First-principles data

Formula; System; Theory; Remark; Result
bare wurtzite ZnO(10-10); ordered monolayer of the amine C12H27N (R-NH2 → RNH2*, R = dodecyl), 3.98 molecules per nm², 2 per cell; rev-vdW-DF2; "this kind of calculation missed its lab check; such changes were mostly too negative"; WF shift vs. uncoated substrate (flat-band vacuum-level step) -2.46 eV
clean 2×2-reconstructed AlN(000-1) with aluminum adatoms; "reaction AlCl3(g) → AlCl2* + Cl* (dissociative adsorption; AlCl2 goes to the N rest atom and Cl to the Al adatom) at an adatom and the nearest rest atom (bare Al and bare N), slab area 1.00 nm² per cell"; r2SCAN+rVV10; charges from the smooth valence density; "total Bader charge of the incoming gas-phase atoms at the transition state -0.14 e; summed Bader charge of the atoms from the gas phase in the adsorbed-product state -0.07 e"